{"compound": "BaSO₄", "space_group": "Pnma", "system": "neutral sulfur vacancy defect, supercell of 48 atoms", "method": "r2SCAN", "average displacement of first-nearest-neighbor atoms away from the defect site [Å]": -0.208, "displacement d_max of the most displaced host atom [Å]": 0.265}
{"compound": "GaIrZr₄", "space_group": "I422", "system": "neutral zirconium on the iridium site, supercell of 24 atoms", "method": "MS-PBEl", "density of states within about 0.4 eV of the Fermi energy [states/eV per atom]": 1.068}
{"compound": "ordered ScIn₀.₅Ga₂Al₀.₅As₄", "space_group": "Pm", "method": "evGW@r2SCAN", "calculated band gap Eg [eV]": 1.4}
{"compound": "GaPt₃Ba₂", "space_group": "Pmm2", "system": "neutral platinum vacancy defect (next to 3 Pt), supercell of 24 atoms", "method": "LDA", "density of states within about 0.4 eV of the Fermi energy [states/eV per atom]": 0.465}
{"compound": "Ga3AlN3As", "space_group": "Cm", "method": "v2-sregTM", "density of states within about 0.4 eV of the Fermi energy [states/eV per atom]": 0.058}
{"compound": "Cu₂Ag₆Fe", "space_group": "Fmmm", "method": "EAM (force field)", "bulk modulus K [GPa]": 118}
{"compound": "GaIn₅P₆", "space_group": "C2", "system": "neutral indium on the phosphorus site (site 1 of 3), 36-atom host supercell, chemical potentials taken from the elemental phases", "method": "r2SCAN+D3(BJ)-ATM", "energy of formation [eV]": 3.1}
{"compound": "ZnPtZr₄", "space_group": "C2/m", "system": "(100) surface, 21.7 Å slab", "method": "PET-OMAD-S (machine-learned potential)", "surface energy σ [J/m²]": 2.0}